Calculated properties

DFT (r2SCAN) run on InGaZnO4 (R3m) with Hf on 25% of the Ga sites (3.1×10²¹ cm⁻³), crystal with Ga and Zn in separate layers, periodic array of neutral dopants, at the undoped r2SCAN lattice, site symmetry 3m (remark: not checked against measurements) finished: mean nearest-neighbour distance of hafnium = 1.991 Å, shortest Hf nearest-neighbor distance = 1.959 Å, length of the longest bond between hafnium and its nearest neighbours = 2.050 Å, displacement of the Hf atom from its ideal lattice site = 0.02 Å, average nearest-neighbor distance of the replaced atom in the undoped crystal = 1.932 Å